Simulation summary

CeOS (F-43m, cubic) was studied in PBE (remark: doubtful), where its static ε_r equals 73.
Within r²SCAN, Nb2CS (Pmc2_1, orthorhombic) (at 4.5 gigapascals) is found to have a density of states N(E) averaged over approximately E_F ± 0.2 eV of 0.211 states/eV per atom.
TiPtSi (F-43m, cubic) was studied in r²SCAN, where its volume per atom equals 17 Å3/atom.
Within r²SCAN, ordered Mg0.5Zn0.5O (Pmn2_1, orthorhombic) (remark: doubtful: it includes the strain energy of another functional's geometry) is found to have a formation energy of -2.3 eV atom⁻¹.